Calculated properties

formula & functional & remark & reaction energy E_rxn, non-interacting separate adsorbates [eV] \\
\hline
elementary step SiCH3(ads) + H(ads) → CH4(ads) + Si(ads) on Ru(0001) & optB88-vdW//rev-vdW-DF2 & not checked against measurements & 0.71 \\